Formula  System  Functional  Remark  Result
the reaction MoOCl2* → MoCl2* + O* on Mo(110)  -  optB88-vdW//rev-vdW-DF2  this method puts whole depositions too far uphill  reaction energy relative to isolated adsorbed species, without coadsorbate interactions -0.75 eV
reaction Ru(chd)(CO)3* + O* → Ru(cyclo[CH2CHCHCHCHCH])(CO)3* + OH* on Ru(10-15)  chd: 1,3-cyclohexadiene  r²SCAN+rVV10//rev-vdW-DF2  this method puts whole depositions too far uphill  reaction energy relative to isolated adsorbed species, without coadsorbate interactions -0.84 eV
CH3NC(CH3)NCH2* + O* -> CH3NC(CH3)NCH* + OH* on Ni (111)  -  rev-vdW-DF2  not checked against measurements  reaction energy relative to isolated adsorbed species, without coadsorbate interactions 0.14 eV
hydroxylated α-cristobalite SiO2(101) with 4.9 single silanols per nm²  reaction O-AlEt2* → O-AlHEt* + CH2=CH2 (β-hydride elimination; following O-H* + AlEt3 → O-AlEt2* + C2H6; the grafted Al is bonded to one O and one OH of the surface), 1.63 nm² cell  ωB97M-V//r²SCAN+rVV10 with a CCSD(T) cluster correction  not checked against measurements  ΔE_rxn (separated products) 1.59 eV; reaction energy to the adsorbed products, before desorption 1.46 eV; E_des of the gaseous product 0.13 eV
reaction AlF* → Al* + F* on Al-terminated γ-TiAl(110)  -  RPBE//rev-vdW-DF2  this method puts whole depositions too far uphill  reaction energy relative to isolated adsorbed species, without coadsorbate interactions 0.95 eV
bimolecular surface reaction of Al(CH3)3 and RhCl(PF3)2 adsorbates to Al(CH3)3Cl and Rh(PF3)2 adsorbates on the (211) face of rhodium  -  RPBE//rev-vdW-DF2  this method puts whole depositions too far uphill; a bond is so stretched that an adsorbate may be little more than its pieces; a pose with a barely broken bond is lower  reaction energy relative to isolated adsorbed species, without coadsorbate interactions 0.05 eV
Cu(111) (clean surface)  reaction HfCp(NMe2)3 → C11H22HfN3* + H* (by C-H scission; HfCp(NMe2)3 = (cyclopentadienyl)tris(dimethylamido)hafnium) at a full inhibitor layer of butyl(dimethylamino)dimethylsilane (bound by SiMe2(nBu)(NMe2) → SiC8H20N* + ½ H2; 1.3 per nm²), 1.48 nm² cell  optB88-vdW//r²SCAN+rVV10  not checked against measurements; a product has no bond to the surface, and might desorb  E(adsorbed products) − E(separated reactants) 0.18 eV